Computed values

PET-OMAD-S (machine-learned potential) run on rock-salt TiN (space group Fm-3m) finished: νH = 0.254, longitudinal wave velocity of the polycrystalline aggregate = 9.546 km/s, aggregate shear-wave velocity VS = 5.481 km/s, Debye temperature ΘD from the average sound velocity = 862.5 K [experimental value: Poisson's ratio = 0.19 (polycrystal, 298 K), longitudinal speed of sound = 9.4 km/s (Brillouin scattering), transverse speed of sound = 5.72 km/s (Brillouin scattering), Debye temperature = 636 K (B1, calorimetric, computed per mole of metal atoms, not per mole of all atoms, low-temperature specific heat)]